When a surface Ti atom (bonded to 5 N, and to C of the adsorbate; 0.2 Å above the adsorbate-free surface's top heavy atom) beside the adsorbed product of the step InMe3 → InMe2* + Me* on bare TiN(100) (coverage 0.86 per nm²) is calculated with RPBE ΔSCF on r²SCAN+rVV10 geometries (remark: its lab check passed, but had no case like this; its calibration, in a metal, may not carry over; the product may have lower forms), the Ti 2p3/2 binding energy (referenced to the Fermi level, calibrated to one measured line) is 455.07 eV. When a shorted capacitor of tetragonal (P4mm) PbZr0.5Ti0.5O3 (001) between Cu(001) electrodes (16 cation planes thick, ending in (Zr,Ti)O2 below and PbO above, ordered alloy, fcc Cu strained to fit the film, single domain, polarized toward the top interface) is calculated with PBEsol on r²SCAN+rVV10 geometries (remark: the same calculation in HSE06 missed its lab check), the n-type SBH (polarization away from the interface) is 1.20 eV, the conduction-band offset from the electrode Fermi level (P toward the interface) is 0.76 eV, the hole SBH at the interface on the tail side of the polarization vector is 1.20 eV and the hole barrier height for polarization directed toward the interface is 1.63 eV. We ran RPBE-D3//r²SCAN+rVV10 on SiMe3(NMe2) adsorbed on Ge(100)-(2×1), with one SH and one H on each dimer, and every SH on the same side of the row (adsorbed as the whole molecule, 0.78 per square nanometre) (remark: not checked against measurements; at best metastable, as a reacted form is lower in r2SCAN+rVV10) and found that its ΔE_ads (negative means binding) is -0.54 eV. When rock-salt ZnO co-doped with 25 at.% Li and 25 at.% Al (cation basis) (σ = 0, single SQS configuration, Zn24Li12Al12O48) is calculated with r²SCAN+rVV10, the Q_Bader(Zn), mean is 1.33 e, the Q_Bader(Al), mean is 2.58 e, the Q_Bader(Li), mean is 0.90 e and the Q_Bader(O), mean is -1.54 e. We ran DD-RSH-CAM on Mn on B's site in Al7BN8 (Cm) (an ordered alloy) and found that its minimum Mn–N interatomic distance in charge state +2 is 1.91 Å, its off-center displacement of Mn (charge state +2) is 0.12 Å, its minimum Mn–N interatomic distance in charge state +1 is 1.95 Å, its off-center displacement of Mn (charge state +1) is 0.15 Å, its minimum Mn–N interatomic distance in charge state 0 is 1.94 Å and its off-center displacement of Mn (charge state 0) is 0.11 Å. When a B interstitial defect in zinc-blende indium arsenide (+1 charge state, 1 × 10²⁰ defects per cm³, excluding phonon scattering by free carriers) is calculated with HSE06 (partly with r²SCAN force constants) + T-matrix and Boltzmann transport (remark: the same calculation in r2SCAN missed its lab check on dopants that give free carriers; the defect's scattering is probably a little low; from a small supercell, whose images affect the defect strongly), the κL reduction at 300 K is 57 % and the extra thermal resistivity at T = 300 K is 48 m K/kW. We ran HSE on a substitutional Na dopant in cubic diamond (carbon) (overall spin moment 0 μB when the defect charge is +1, 1 μB when it is 0, metastable arrangement when it is 0) (remark: the spin is unsure; may be a broken-symmetry spin state) and found that its ε(1+/0) − Ev is 1.68 eV and its Ec − ε(1+/0) is 3.62 eV. We ran r²SCAN on a Zn atom (with a share of the trapped electrons; neighbours O at 1.95, 2.00 and 2.13 Å; nearest metal Zn at 2.49 Å; 1.78 Å from the defect) at an O vacancy (charge 0; the missing O was bonded to 1 In, 1 Ga and 2 Zn; nearest metals Zn at 1.8 Å, In at 1.9 Å, Zn at 1.9 Å, Ga at 2.5 Å and Zn at 3.4 Å) in amorphous phase of In-Ga-Zn-O with 1:1:2 cation stoichiometry (remark: such values missed their lab check; a learned potential made the glass) and found that its ⁶⁷Zn C_Q is 18.6 MHz and its asymmetry ηQ of the quadrupole coupling tensor is 0.25. We ran optB86b-vdW on r²SCAN geometries on Hf impurity in RuTi (Pm-3m) (chemical potentials bounded by the elemental phases or spontaneous vacancy formation, competing compounds not considered) (remark: the same calculation in r2SCAN missed its lab check) and found that its activation energy for Ti-vacancy-mediated diffusion at equilibrium under Ru-rich conditions, referenced to the most stable site is 4.51 eV and its equilibrium activation energy Q for diffusion via Ti vacancies in the Ti-rich limit, measured from its lowest-energy site is 6.04 eV. When C on Al's site next to a vacancy of O in α-Al2O3 (R-3c) (net spin 0 μB at charge +1 and 1 μB at charge 0, in a metastable form at charge 0) is calculated with DD-r²SCAN (remark: one charge is never the lowest (negative U)), the ε(1+/0) − Ev is 5.75 eV and the Ec − ε(1+/0) is 4.40 eV. We ran LDA on wurtzite GaN with Ca on 16.7% of the cation sites and Zr on 16.7% of the cation sites ((0001) film at +2% biaxial strain, one quasi-random Ga32Ca8Zr8N48 cell, uniform polarization reversal through the layered hexagonal structure) (remark: not checked against measurements) and found that its barrier height for polarization switching is 227.9 meV per formula unit, its relative energy of the reversed state (initial state = 0, dopants not redistributed) is -4.3 meV per formula unit and its half of the polarisation reversal 2P_s along the c-axis is 103.7 μC cm⁻². When the reaction acac* → CH3C(CH)O* + CH3CO* on Ir(100) (acac: acetylacetonate) is calculated with harmonic transition-state theory on rev-vdW-DF2 (remark: this method missed its lab check on barriers), the log10(kf/s⁻¹) at 200 °C is 9.0, the log10(kf/s⁻¹) at 300 °C is 9.8, the log10(kf/s⁻¹) at 400 °C is 10.3 and the log10 of the reverse rate constant in s⁻¹ at 300 °C, per site at unit coverages is 2.4. We ran B3LYP-D4/C-PCM on the splitting in aqueous solution, by the F⁻ anion with the NH4⁺ cation, of the Si–N bond in the Si(OH)2F-NHSiH3 cluster used to model silicon nitride (associative mechanism, 3 additional explicit waters, preformed etchant complex at 1 mol/L) (remark: this method missed its lab check; ωB97M-V's Si-N barriers are far below those from measured etch rates) and found that its free energy rise between the two structures that determine the ωB97M-V barrier (25 °C) is 37.6 kJ/mol. We ran rev-vdW-DF2 on the band of the skeletal bend at Si bonded to three F and two Ru (mixed with the symmetric Ru-Si stretch of Si bonded to three F and two Ru; the higher in wavenumber of 2 such; one mode per cell) at the reacting site before the step F* + SiF3* → SiF4 (earlier: SiF4 dissociates at its bond to F) on bare Ru(0001) surface (1.0 nm² supercell) (remark: such values missed their lab check in r2SCAN+rVV10) and found that its harmonic vibrational wavenumber ν̃ is 424 cm^-1. When the reaction HfF4(g) + 3/2 (CH3)3CNH2(g) → HfN(s) + CH3C(CH2)CH3(g) + 1/2 CH3C(CH3)NH(g) + 1/4 C2H4(g) + 4 HF(g) is calculated with optB88-vdW//rev-vdW-DF2 (remark: this method missed its lab check, putting depositions too far uphill), the electronic contribution to the reaction energy is 5.24 eV, the thermodynamic driving force as ΔG of reaction at 200 °C, each gas at 1 bar is 2.83 eV, the thermodynamic driving force as ΔG of reaction at 300 °C, each gas at 1 bar is 2.39 eV and the thermodynamic driving force as ΔG of reaction at 400 °C, each gas at 1 bar is 1.95 eV. When the reaction O-SiH2(NMe2)* + O3 → O-SiH(NMe2)(OOOH)* (oxidant's insertion; following O-H* + SiH2(NMe2)2 → O-SiH2(NMe2)* + HNMe2; the grafted Si is bonded to one O of the surface) on α-cristobalite SiO2(101) surface with a single-silanol density of 4.9 nm⁻² (surface cell area 1.63 nm²) is calculated with ωB97M-V//r²SCAN+rVV10 (remark: not checked against measurements), the precursor-state adsorption energy before reaction (negative = bound) is -0.04 eV and the energy of the product relative to the separated reactants is -4.06 eV. When an O vacancy complexed with a W dopant on a Hf site in ordered Hf0.5Zr0.5O2 (Pc) (polar orthorhombic phase, Hf and Zr in alternate (001) planes, charge 0, spin 1, on the O site with 2 Hf and 2 Zr at a mean 2.19 Å, about C1 symmetry, nucleus: Zr with 6 O at 2.04 to 2.36 Å, 3.3 Å from the atom with the most spin) is calculated with HSE, the spin density integrated over the atom's Voronoi cell is -0.011 electrons, the site-projected net spin of s character (PAW sphere) is -0.002 electrons, the spin-up minus spin-down p occupation in the atom's PAW sphere is -0.001 electrons and the atomic d spin population ρd (PAW sphere) is -0.001 electrons. We ran r²SCAN+rVV10 on the ligand transfer O* + SOF2 → O-SOF* + F*, which hands F to a top Mg atom (originally bonded to 5 O) on adsorbate-free MgO(100) (surface unit cell of 1.41 nm²) (remark: not checked against measurements; other bonds change too; the saddle may be that of another motion) and found that its intrinsic barrier from the adsorbed state is 1.53 eV and its energy of the transition state relative to the isolated reactants is -0.24 eV. When the reaction O(surface) + 2 HF(g) → 2 F(surface) + H2O(g) on initially bare (110)-oriented rutile SnO2 after replacement of 0.8 × 10¹⁴ O atoms/cm² with 2 F per atom removed (surface unit cell of 1.29 nm²) is calculated with RPA@PBEsol//r²SCAN+rVV10 (remark: not checked against measurements; sensitive to the slab's thickness), the avg. reaction energy, zero to current coverage is -1.86 eV. When the second transition state in the aqueous cleavage of the Si-O bond of SiF3-OSi(OH)3 (a cluster model of SiO2) by HF2⁻ (4 further explicit waters, etchant at 1 mol/L, associative path; at this point: Si-F forms and H transfer) is calculated with B3LYP-D4/C-PCM, the silicon–oxygen separation along the bond to the leaving group is 1.683 Å, the magnitude of the imaginary vibrational frequency is 118 cm^-1, the Si-F distance (forming bond) is 2.584 Å and the entering group–reaction centre–leaving group angle is 80 deg. When the Mn_Co-C_i pair in cobalt (Fm-3m) (supercell with 108 lattice sites) is calculated with r²SCAN, the Mn–C distance in the lowest-energy configuration found is 1.95 Å. We ran HSE on N_O defect near the interface between amorphous SiO2 and the amorphous InGaZnO4 beneath it (site in the amorphous SiO2 film, 0.3 Å off interface 1, bonds to 1 indium, 1 silicon and 1 zinc) (remark: one site in one model; its depth differs with its charge; this method missed its lab check) and found that its one third of the trace of the 14N hyperfine tensor A, atom with the most spin, charge state +4 is 46.7 MHz. When the etch step (*Si)2SiF2 + Br2(g) → (*Si)SiBrF2 + *SiBr (Br2 breaking the Si-Si back bond; once the site has reacted with 1 F2) on F-terminated Si(111) (one F per surface Si atom) (1.15 nm² supercell) is calculated with HSE06-D3(BJ)//r²SCAN+rVV10 (remark: not checked against measurements; an adsorbed atom starts beneath the surface; other bonds change too), the E(product) − E(separated reactants) is -1.08 eV and the reaction energy at the most favourable site found (product relative to separated reactants) is -1.20 eV. We ran optB86b-vdW on r²SCAN geometries on Ir migration by the interstitial mechanism in Zr (P63/mmc) (remark: the same calculation in r2SCAN missed its lab check; a lower path may be missing) and found that its maximum saddle-point energy along the path, referenced to the guest atom on a substitutional site is 1.24 eV.